Compound & Symmetry & Case & Functional & Remark & Surface energy [J/m²] \\
\hline
KTlCu2Cl4 & I222 & (010) surface, 14.7 Å film & DFT (r2SCAN) & - & 0.20 \\
intermetallic LaNi2In & R-3m & (11-20) surface plane, thickness t = 4.4 Å & DFT (r2SCAN) & - & 1.20 \\
RbAuSeS2 & C2/c & (001) surface plane, thickness t = 13.7 Å & r²SCAN+D4 & - & 0.18 \\
Ga2Al3As5 (gallium aluminum arsenide) & Cm & (010) surface plane, thickness t = 8.0 Å & DFT (r2SCAN) & - & 0.79 \\
Li2HgHF6 & C2/m & (100) surface plane, thickness t = 5.6 Å & hybrid DFT (HSE06) & doubtful: it includes the strain energy of another functional's geometry & 0.16 \\
PbSnTe2 (lead tin telluride) & R-3m & (11-20) surface plane, thickness t = 4.5 Å & DFT (LDA) & doubtful: it includes the strain energy of another functional's geometry & 0.32 \\
HfCuSiAs & P4/nmm & (100) surface, 7.2 Å film & PET-OMat-S (machine-learned potential) & - & 1.52 \\
RbO4Br & Pnma & (100) surface plane, thickness t = 4.7 Å & DFT-PBEsol & - & 0.12 \\
In2GeS & I-42d & (110) surface plane, thickness t = 6.3 Å & hybrid DFT (HSE06) & - & 0.48 \\
La4CuZn & P4/mmm & (110) surface, 10.5 Å film & MACE-MPA-0 (machine-learned potential) & - & 0.69 \\
CdSn3Te4 (cadmium tin telluride) & P4/mmm & (110) surface plane, thickness t = 15.5 Å & DFT-PBEsol & - & 0.25 \\
intermetallic Ba8ZnGa2 & C2/m & (110) surface plane, thickness t = 11.0 Å & DFT-PBEsol & - & 0.48 \\
ScSbSe & P4/nmm & (110) surface plane, thickness t = 5.4 Å & r²SCAN+rVV10 & - & 0.63 \\
intermetallic MgCeCu2 & P63/mmc & (10-10) surface plane, thickness t = 3.9 Å & MACE-MPA-0 (machine-learned potential) & - & 1.22 \\
ErMn2Si2 (erbium manganese silicide) & I4/mmm & (100) surface plane, thickness t = 3.8 Å & r²SCAN+SOC & doubtful: it includes the strain energy of another functional's geometry & 1.91 \\
intermetallic Y2RuIn3 & P63/mmc & (10-10) surface plane, thickness t = 10.0 Å & PET-MAD-S 1.6 (machine-learned potential) & - & 1.11 \\
La3CSb & P63/mmc & (10-10) surface plane, thickness t = 6.0 Å & DFT (r2SCAN) & - & 0.58 \\
Cd4HgS4Te & Imm2 & (100) surface plane, thickness t = 6.4 Å & DFT-PBEsol & - & 0.37 \\
Fr2Te3 (francium telluride) & Cmc21 & (110) surface plane, thickness t = 13.9 Å & hybrid DFT (HSE06) & - & 0.10 \\
Cu2HfS2Se & C2/m & (001) surface plane, thickness t = 13.3 Å & DFT-PBEsol & - & 0.45 \\
CdHgSeTe & Pmc21 & (010) surface plane, thickness t = 7.7 Å & hybrid DFT (HSE06) & - & 0.19 \\
Sn2BiSbTe5 & Cm & (010) surface plane, thickness t = 9.3 Å & TM & doubtful: it includes the strain energy of another functional's geometry & 0.29 \\
PdAgS4 (palladium silver sulfide) & P2/c & (010) surface plane, thickness t = 7.7 Å & hybrid DFT (HSE06) & doubtful: it includes the strain energy of another functional's geometry & 0.11 \\
MgTi4N5 (magnesium titanium nitride) & Immm & (010) surface plane, thickness t = 8.4 Å & r²SCAN+rVV10 & - & 1.62 \\